First-principles data

an O vacancy near the interface of HfO2 on In-terminated InP(001), 1.2 Å into the amorphous HfO2 from interface 1, the upper cation-terminated (001) face of InP against HfO2, at a site bonded to 2 Hf + 1 In / r2SCAN (remark: one site in one model; shallow levels aren't counted; a nearby site is lower; a lower state of another sort isn't counted; a lower structure may be missing) / thermodynamically stable charge state for EF at the InP valence band maximum 2 e / stable charge state at the CBM of InP 0.00 e